First-principles data

When Nd/Al co-doped BaTiO3 perovskite (3 Nd replacing Ba and 3 Al replacing Ti per 8 f.u.) (one quasi-random cell, stress-free, space group P1, pseudocubic axes a ≤ b ≤ c) is calculated with r2SCAN+rVV10 (remark: not checked against measurements; includes local shifts around the defects), the average polar shift of Ti in the a direction is 0.026 Å, the average polar displacement of Ti along b is 0.006 Å and the average polar displacement of Ti along c is 0.036 Å.
When rutile TiO2 codoped with 1 In_Ti and 1 F_O per 16 f.u. (lowest arrangement found, stress-free, space group Cm, the ideal rutile cell's axes a ≤ b) is calculated with r2SCAN+rVV10 (remark: not checked against measurements; functionals disagree on how polar it is; undoped rutile TiO2 comes out much too soft; includes local shifts around the defects), the average polar shift of Ti in the a direction is 0.024 Å, the average polar displacement of Ti along b is 0.024 Å and the average polar displacement of Ti along c is 0.014 Å.
When a (001) SrTiO3/SrHfO3 perovskite SL (3 and 1 cation planes in turn, stress-free, space group Pc, pseudocubic axes a ≤ b) is calculated with DFT-PBEsol (remark: not checked against measurements; functionals disagree on how polar it is; its symmetry isn't settled; omits the quantum motion that keeps real SrTiO3 non-polar), the average polar shift of Ti in the a direction is 0.090 Å, the average polar displacement of Ti along b is 0.090 Å and the average polar displacement of Ti along c is 0.007 Å.
When anatase TiO2:Ta,Li (3 Ta and 1 Li at Ti sites, 16-formula-unit cell) (lowest arrangement found, stress-free, space group Pmm2, the ideal anatase cell's axes a ≤ b) is calculated with r2SCAN+rVV10 (remark: not checked against measurements; includes local shifts around the defects), the average polar shift of Ti in the a direction is 0.000 Å, the average polar displacement of Ti along b is 0.000 Å, the average polar displacement of Ti along c is 0.038 Å and the ionic polarization calculated from formal charges is 2.4 μC/cm2.
When Mg-substituted BaTiO3 perovskite (1 Mg replacing Ti, 1 O vacancy, 8-f.u. cell) (lowest arrangement found, stress-free, space group Cm, pseudocubic axes a ≤ b ≤ c) is calculated with DFT-PBEsol (remark: not checked against measurements; includes local shifts around the defects), the average polar shift of Ti in the a direction is 0.055 Å, the average polar displacement of Ti along b is 0.055 Å and the average polar displacement of Ti along c is 0.072 Å.
When a TiO2/HfO2 superlattice (rutile phase, (101) stacking) (1 and 3 cation planes in turn, stress-free, space group Pc, the ideal rutile cell's axes) is calculated with DFT-PBEsol (remark: not checked against measurements; undoped rutile TiO2 comes out much too soft), the average polar shift of Ti in the a direction is 0.156 Å, the average polar displacement of Ti along b is 0.000 Å and the average polar displacement of Ti along c is 0.077 Å.
We ran DFT-PBEsol on rutile TiO2 codoped with 1 In_Ti and 1 Cl_O per 16 f.u. (lowest arrangement found, stress-free, space group Cm, the ideal rutile cell's axes a ≤ b) (remark: not checked against measurements; the rutile cell can't hold a distortion that may lower it; undoped rutile TiO2 comes out much too soft; includes local shifts around the defects) and found that its average polar shift of Ti in the a direction is 0.010 Å, its average polar displacement of Ti along b is 0.038 Å and its average polar displacement of Ti along c is 0.000 Å.
We ran DFT (LDA) on Bi/Sc co-doped BaTiO3 perovskite (1 Bi replacing Ba and 1 Sc replacing Ti per 8 f.u.) (one quasi-random cell, stress-free, space group R3m, pseudocubic axes a ≤ b ≤ c) (remark: not checked against measurements; includes local shifts around the defects) and found that its average polar shift of Ti in the a direction is 0.095 Å, its average polar displacement of Ti along b is 0.095 Å and its average polar displacement of Ti along c is 0.095 Å.